Computed values

r²SCAN run on amorphous InGaZnO4 with a low mass density of 5.24 g cm⁻³, Ga atom (bonded to 4 O; 2.53 Å from the defect) at an O vacancy (charge +2; the missing O was bonded to 1 In, 1 Ga and 1 Zn; nearest metals Zn at 1.8 Å, In at 2.3 Å, Ga at 2.5 Å, Ga at 3.5 Å and In at 4.0 Å) (remark: not checked against measurements; a learned potential made the glass; includes a lasting rearrangement of the glass; without the cell's charged background, about 0.2 eV higher per unit of positive charge; with the core hole its sign may differ) finished: initial-state Ga 1s binding-energy shift (relative to its element's mean in the defect-free film) = 0.45 eV, initial-state Ga 1s binding-energy shift (relative to the same atom without the defect) = 0.24 eV
PBEsol ΔSCF on r²SCAN+rVV10 geometries run on hydroxyl-covered wurtzite-type ZnO(0001) bearing 5.6 bridge-bonded OH groups per square nanometer, O atom (in OH; bonded to H, and to 3 Zn of the surface) of reacted HCOOH (split into OH (on Zn) and CHO (on O and Zn)), adsorbate coverage of 0.92 per nm² (remark: not checked against measurements; the slab has an unscreened polarization field; other products may be lower) finished: core-level O 1s binding-energy shift (relative to O bonded to H and C in gaseous HCOOH) = -6.16 eV
DD-PBE0 on HSE06 geometries run on Ge-I, complex of a monovacancy and substitutional N, at the measured lattice, charge 0, spin 1/2, about Cs symmetry, nucleus: Ge with 3 Ge at 2.47 to 2.55 Å, 3.53 Å from the atom with the most spin, mean of 2 alike (remark: probably depends on the cell's size; sensitive to the k-mesh) finished: net spin on the atom (in its Voronoi cell) = 0.042 electrons
r²SCAN on r²SCAN+rVV10 geometries run on (0001)-oriented hexagonal La2O3 with a hydroxylated surface carrying 10.0 OH sites per nm², Cl atom (bonded to 3 La of the surface; accepting an H bond from O) of reacted SiHCl3 (split into Cl2HSi (on O) and Cl (on La)), adsorbate coverage of 0.83 per nm² (remark: one of several forms of this termination; the surface is metastable, as it has a lower form; other products may be lower) finished: Bader charge of Cl (ground state) = -0.78 e